First-principles data

a-HfO$_2$-SiO$_2$-La$_2$O$_3$ (molar ratio 56.5:34.8:8.7) was studied in r2SCAN+rVV10 (remark: a learned potential made the glass; this method failed its lab check; its conductivities tend to be low), where its Allen-Feldman thermal conductivity (100 K) equals 0.337 W/(m K), its Allen-Feldman thermal conductivity (150 K) equals 0.455 W/(m K), its Allen-Feldman thermal conductivity (200 K) equals 0.542 W/(m K), its Allen-Feldman thermal conductivity (250 K) equals 0.605 W/(m K), its Allen-Feldman thermal conductivity (400 K) equals 0.711 W/(m K) and its Allen-Feldman thermal conductivity (500 K) equals 0.746 W/(m K).